First-principles data

r2SCAN+rVV10 predicts that SiF4 adsorbed on bare β-Si3N4(0001) (coverage 0.67 per nm², intact) (remark: partly dissociated, with a bond stretched by over 18%; the surface is metastable, as it has a lower form; at best metastable, as a reacted form is lower in r2SCAN+rVV10) has a deformation energy of the surface of 0.82 eV, a deformation energy of the adsorbate of 3.13 eV, an interaction energy of the deformed adsorbate and surface of -4.91 eV, a nonlocal dispersion term of the adsorption energy of -0.28 eV, a zero-point energy change on adsorption of 0.03 eV and a highest harmonic wavenumber of the adsorbate of 1007 cm-1. r2SCAN+rVV10 gives GaMe3 adsorbed on bare Ru(10-10) (coverage 1.09 per nm², intact) (remark: at best metastable, as a reacted form is lower in r2SCAN+rVV10) a deformation energy of the surface of 0.04 eV, a deformation energy of the adsorbate of 0.17 eV, an interaction energy of the deformed adsorbate and surface of -1.26 eV and a nonlocal dispersion term of the adsorption energy of -0.44 eV. r2SCAN+rVV10 predicts that PH3/GaP(110), clean surface (coverage 0.80 per nm², intact) has a deformation energy of the surface of 0.15 eV, a deformation energy of the adsorbate of 0.12 eV, an interaction energy of the deformed adsorbate and surface of -1.15 eV, a nonlocal dispersion term of the adsorption energy of -0.17 eV, a zero-point energy change on adsorption of 0.08 eV and a highest harmonic wavenumber of the adsorbate of 2479 cm-1. r2SCAN+rVV10 predicts that CHF3 on 1 ML Cl-capped Si(111) (one Cl atop each top Si) (coverage 0.87 per nm², intact) has a deformation energy of the surface of 0.00 eV, a deformation energy of the adsorbate of 0.00 eV, an interaction energy of the deformed adsorbate and surface of -0.17 eV, a nonlocal dispersion term of the adsorption energy of -0.11 eV, a zero-point energy change on adsorption of 0.01 eV and a highest harmonic wavenumber of the adsorbate of 3110 cm-1. r2SCAN+rVV10 gives SiH2(NHtBu)2 adsorbed on fluorinated bixbyite Y2O3(111), with 3.1 bridging F per nm² (coverage 0.52 per nm², intact) a deformation energy of the surface of 0.46 eV, a deformation energy of the adsorbate of 1.87 eV, an interaction energy of the deformed adsorbate and surface of -4.46 eV and a nonlocal dispersion term of the adsorption energy of -0.72 eV. r2SCAN+rVV10 gives W(NtBu)2(NMe2)2 adsorbed on bare β-Ga2O3(010) (coverage 0.49 per nm², intact) (remark: the surface is metastable, as it has a lower form) a deformation energy of the surface of 2.75 eV, a deformation energy of the adsorbate of 3.86 eV, an interaction energy of the deformed adsorbate and surface of -11.10 eV and a nonlocal dispersion term of the adsorption energy of -1.24 eV. r2SCAN+rVV10 predicts that WF6-adsorbed graphite(0001) (coverage 0.77 per nm², intact) has a deformation energy of the surface of 0.01 eV, a deformation energy of the adsorbate of 0.01 eV, an interaction energy of the deformed adsorbate and surface of -0.41 eV and a nonlocal dispersion term of the adsorption energy of -0.25 eV. r2SCAN+rVV10 predicts that dicobalt hexacarbonyl tert-butylacetylene adsorbed on fluorinated bixbyite In2O3(111), with 3.4 bridging F per nm² (coverage 0.56 per nm², intact) has a deformation energy of the surface of 0.06 eV, a deformation energy of the adsorbate of 0.06 eV, an interaction energy of the deformed adsorbate and surface of -1.26 eV and a nonlocal dispersion term of the adsorption energy of -0.69 eV. r2SCAN+rVV10 gives GaMe3 adsorbed on AlN(0001), with three F for every four top Al atoms (coverage 1.00 per nm², intact) (remark: the slab has an unscreened polarization field; at best metastable, as a reacted form is lower in r2SCAN+rVV10; a bond of the surface opens) a deformation energy of the surface of 1.74 eV, a deformation energy of the adsorbate of 2.02 eV, an interaction energy of the deformed adsorbate and surface of -6.19 eV and a nonlocal dispersion term of the adsorption energy of -0.43 eV. r2SCAN+rVV10 gives RuO4 on the (101) surface of α-cristobalite SiO2 carrying 4.9 F atoms per nm² (coverage 0.61 per nm², intact) a deformation energy of the surface of 0.01 eV, a deformation energy of the adsorbate of 0.00 eV, an interaction energy of the deformed adsorbate and surface of -0.39 eV, a nonlocal dispersion term of the adsorption energy of -0.21 eV, a zero-point energy change on adsorption of 0.01 eV and a highest harmonic wavenumber of the adsorbate of 989 cm-1. r2SCAN+rVV10 predicts that NF3 on GaN(0001) where each top Ga atom carries either OH (three in four) or H2O (one in four) (coverage 0.95 per nm², intact) (remark: the slab has an unscreened polarization field; the surface is metastable, as it has a lower form; at best metastable, as a reacted form is lower in r2SCAN+rVV10) has a deformation energy of the surface of 0.00 eV, a deformation energy of the adsorbate of 0.00 eV, an interaction energy of the deformed adsorbate and surface of -0.23 eV, a nonlocal dispersion term of the adsorption energy of -0.14 eV, a zero-point energy change on adsorption of 0.02 eV and a highest harmonic wavenumber of the adsorbate of 1050 cm-1. r2SCAN+rVV10 gives MgCp2 adsorbed on a free monolayer of WS2 (coverage 0.72 per nm², intact) a deformation energy of the surface of 0.00 eV, a deformation energy of the adsorbate of 0.00 eV, an interaction energy of the deformed adsorbate and surface of -0.51 eV and a nonlocal dispersion term of the adsorption energy of -0.36 eV. r2SCAN+rVV10 gives N2H4 adsorbed on bare TiN(111), ending in Ti (coverage 1.08 per nm², intact) (remark: the slab's magnetism is unchecked; the slab's magnetism is probably much exaggerated; at best metastable, as a reacted form is lower in r2SCAN+rVV10) a deformation energy of the surface of 0.05 eV, a deformation energy of the adsorbate of 0.42 eV, an interaction energy of the deformed adsorbate and surface of -2.30 eV, a nonlocal dispersion term of the adsorption energy of -0.28 eV, a zero-point energy change on adsorption of 0.00 eV and a highest harmonic wavenumber of the adsorbate of 3450 cm-1. r2SCAN+rVV10 predicts that HNMe2 adsorbed on 4H-SiC(000-1), with one H on each top C atom (coverage 1.02 per nm², intact) has a deformation energy of the surface of 0.00 eV, a deformation energy of the adsorbate of 0.00 eV, an interaction energy of the deformed adsorbate and surface of -0.31 eV and a nonlocal dispersion term of the adsorption energy of -0.21 eV. r2SCAN+rVV10 gives Si(OEt)4 adsorbed on θ-TaN(0001), with a full layer of NH in the places of the next N (coverage 1.12 per nm², intact) (remark: an idealized termination) a deformation energy of the surface of 0.03 eV, a deformation energy of the adsorbate of 0.03 eV, an interaction energy of the deformed adsorbate and surface of -0.96 eV and a nonlocal dispersion term of the adsorption energy of -0.73 eV. r2SCAN+rVV10 predicts that Hf(NEtMe)4 adsorbed on bare GaAs(110) (coverage 0.55 per nm², intact) has a deformation energy of the surface of 0.59 eV, a deformation energy of the adsorbate of 1.19 eV, an interaction energy of the deformed adsorbate and surface of -3.54 eV and a nonlocal dispersion term of the adsorption energy of -0.96 eV.